First-principles data

Task: estimate the optB88-vdW result for cubic RaSrCaFeS6 (No. 216) (ferromagnetic).
Answer: density of states within about 0.4 eV of the Fermi energy 0.820 states/eV per atom, spin polarization ratio near the Fermi energy -37.18 % and maximum local spin moment 1.900 μB

Q: What does r²SCAN-L give for rhombohedral W2GaC (No. 166)?
A: The density of states within about 0.2 eV of the Fermi energy is 0.752 states/eV per atom and the ⟨vF⟩ is 3.494 10⁵ m/s.